First-principles data

| compound | case | functional | remark | mean Born effective charge of W along a [e] | mean Born effective charge of W along b [e] | mean Born effective charge of W along c [e] | mean Born effective charge of O along a [e] | mean Born effective charge of O along b [e] | mean Born effective charge of O along c [e] |
|---|---|---|---|---|---|---|---|---|---|
| perovskite SrTiO3 with 1 W for Ti and 1 Sr vacancy in 8 formula units | lowest arrangement found, stress-free, space group R3, pseudocubic axes a ≤ b ≤ c | PBEsol on r²SCAN+rVV10 geometries | not checked against measurements | 8.98 | 8.98 | 8.98 | -3.16 | -3.16 | -3.16 |